Calculated properties

## NbMoAs2 in Pmm2, +2% (010) biaxial strain
PBEsol results
density of states within about 0.2 eV of the Fermi level: 0.450 states/eV per atom
mean Fermi velocity: 3.585 10⁵ m/s
energy relative to the unstrained cell: 9.547 meV/atom
mean in-plane stress, positive in tension: 4.632 GPa

## Mo2RuCoSi2 in Pmmm, +2.4% biaxial strain in the (001) plane
BLYP results
density of states within about 0.2 eV of the Fermi level: 0.706 states/eV per atom

## Th3Ge2 in P4/mbm
rev-vdW-DF2 results
density of states within about 0.2 eV of the Fermi level: 0.899 states/eV per atom

## CdPb3Te4 in Pm-3m, +2.4% biaxial strain in the (001) plane, other dimensions held
r2SCAN results
remark: doubtful: the k-mesh, or the interpolation on it, may be too coarse
density of states within about 0.2 eV of the Fermi level: 0.070 states/eV per atom

## MgYAuCd in F-43m
LAK results
density of states within about 0.2 eV of the Fermi level: 0.453 states/eV per atom
mean Fermi velocity: 6.765 10⁵ m/s

## V3Fe3Sn2 in P-6m2, +4.5% uniaxial strain along [0001]
PBE results
density of states within about 0.2 eV of the Fermi level: 0.809 states/eV per atom
spin polarisation near the Fermi level: 10.29 %
largest spin moment on one atom: 2.176 μB
energy relative to the unstrained cell: 14.78 meV/atom
uniaxial stress, positive in tension: 7.527 GPa

## TaWC in P3m1
PBE results
density of states within about 0.2 eV of the Fermi level: 0.336 states/eV per atom
mean Fermi velocity: 6.576 10⁵ m/s
Drude plasma energy (mean over directions): 5.628 eV
Drude plasma energy (in the basal plane): 5.412 eV
Drude plasma energy (along c): 6.038 eV
resistivity times mean free path, ρλ (mean over directions): 11.11 10⁻¹⁶ Ω m²

## IrNi2CuAl2 in P-4m2
PBEsol results
remark: doubtful
density of states within about 0.2 eV of the Fermi level: 0.651 states/eV per atom

## Ca2CuO2Cl2 in I4/mmm, -1% biaxial strain in the (001) plane
PBEsol+D3 results
density of states within about 0.2 eV of the Fermi level: 0.110 states/eV per atom

## Ni3Cu3Sn2 in Pm, -1% uniaxial strain along [001]
PBE results
density of states within about 0.2 eV of the Fermi level: 0.514 states/eV per atom
energy relative to the unstrained cell: 0.599 meV/atom
uniaxial stress, positive in tension: -1.391 GPa

## AuGaAl in F-43m
revPBE results
density of states within about 0.2 eV of the Fermi level: 0.306 states/eV per atom
mean Fermi velocity: 10.99 10⁵ m/s

## Ag in R-3m, +1.5% [1-100] uniaxial strain
LDA results
density of states within about 0.2 eV of the Fermi level: 0.282 states/eV per atom
mean Fermi velocity: 13.16 10⁵ m/s
uniaxial stress, positive in tension: 1.720 GPa

## Nb2CN in Imm2, -1.5% (010) biaxial strain
PBE results
density of states within about 0.2 eV of the Fermi level: 0.501 states/eV per atom
mean Fermi velocity: 3.489 10⁵ m/s
energy relative to the unstrained cell: 11.16 meV/atom
mean in-plane stress, positive in tension: -10.71 GPa

## CsI3 in I4/mmm
LDA results
density of states within about 0.2 eV of the Fermi level: 1.112 states/eV per atom

## Ac2ZnSn in Fm-3m
r2SCAN results
density of states within about 0.2 eV of the Fermi level: 0.777 states/eV per atom
mean Fermi velocity: 4.053 10⁵ m/s
shear modulus (Hill average): 18.18 GPa
Young's modulus (Hill average): 48.30 GPa
elastic constant C11: 61.38 GPa
elastic constant C12: 39.57 GPa

## FeCo3Ni3Ge in P4mm
PBE results
density of states within about 0.2 eV of the Fermi level: 0.894 states/eV per atom
spin polarisation near the Fermi level: -42.22 %
largest spin moment on one atom: 2.633 μB

## LaH3 in Fm-3m, +1% [110] uniaxial strain
PBEsol results
remark: doubtful
density of states within about 0.2 eV of the Fermi level: 0.036 states/eV per atom

## Mn3GaN in Pm-3m
PBEsol results
density of states within about 0.2 eV of the Fermi level: 0.667 states/eV per atom
spin polarisation near the Fermi level: -27.93 %
largest spin moment on one atom: 0.975 μB
Drude plasma energy (mean over directions): 3.575 eV
resistivity times mean free path, ρλ (mean over directions): 11.03 10⁻¹⁶ Ω m²
lab value: ordered moment = 2.34 μB (cubic, for Mn, 4.2 K)

## Sr2RuNbO6 in I4/m, -1.6% biaxial strain in the (001) plane
r2SCAN results
density of states within about 0.2 eV of the Fermi level: 0.256 states/eV per atom
spin polarisation near the Fermi level: -99.69 %
largest spin moment on one atom: 0.799 μB
energy relative to the unstrained cell: 6.965 meV/atom
mean in-plane stress, positive in tension: -5.415 GPa

## CrPO2S2 in Cmmm
PBE results
density of states within about 0.2 eV of the Fermi level: 0.317 states/eV per atom
spin polarisation near the Fermi level: 53.45 %
largest spin moment on one atom: 2.938 μB

## Ba2FeNbO6 in P4/mmm, +1.5% (001) biaxial strain
PBE results
density of states within about 0.2 eV of the Fermi level: 0.239 states/eV per atom
spin polarisation near the Fermi level: -38.65 %
largest spin moment on one atom: 3.545 μB

## HfW in P4/mmm, using the TiW cell parameters
PBEsol results
density of states within about 0.2 eV of the Fermi level: 0.858 states/eV per atom
mean Fermi velocity: 5.748 10⁵ m/s

## TaPbS2 in P6_3/mmc
PBE results
density of states within about 0.2 eV of the Fermi level: 0.314 states/eV per atom

## CoV2Se4 in C2/m, +1% uniaxial strain along [100]
r2SCAN results
density of states within about 0.2 eV of the Fermi level: 0.652 states/eV per atom
energy relative to the unstrained cell: 0.682 meV/atom
uniaxial stress, positive in tension: 1.312 GPa

## C54 TiSi2, biaxially strained by +2% in the (001) plane, cell otherwise fixed
BLYP results
density of states within about 0.2 eV of the Fermi level: 0.385 states/eV per atom
energy relative to the unstrained cell: 9.123 meV/atom
mean in-plane stress, positive in tension: 4.496 GPa

## Ag2Pb in P6/mmm
PBE+D3(BJ) results
remark: doubtful
density of states within about 0.2 eV of the Fermi level: 0.331 states/eV per atom
mean Fermi velocity: 8.799 10⁵ m/s

## MnRuNiGe in F-43m
PBE results
density of states within about 0.2 eV of the Fermi level: 0.695 states/eV per atom
mean Fermi velocity: 3.051 10⁵ m/s
spin polarisation near the Fermi level: -33.93 %
largest spin moment on one atom: 3.300 μB

## Hg2BiBr in R-3m, 6 GPa
PBE results
density of states within about 0.2 eV of the Fermi level: 0.442 states/eV per atom
mean Fermi velocity: 6.781 10⁵ m/s

## NiLiSe2S2 in P2/m, on the lattice of NiCuSe2S2
PBEsol results
density of states within about 0.2 eV of the Fermi level: 0.514 states/eV per atom

## Mo2RuCo in P4/mmm, using the Ta2RuCo cell parameters
optB86b-vdW results
density of states within about 0.2 eV of the Fermi level: 1.853 states/eV per atom
mean Fermi velocity: 2.326 10⁵ m/s
spin polarisation near the Fermi level: -14.88 %
largest spin moment on one atom: 1.443 μB

## CoNiSe2 in P-3m1
PBE+SOC results
density of states within about 0.2 eV of the Fermi level: 0.843 states/eV per atom
mean Fermi velocity: 3.260 10⁵ m/s

## RbCo2As2 in I4/mmm
AM05 results
density of states within about 0.2 eV of the Fermi level: 0.518 states/eV per atom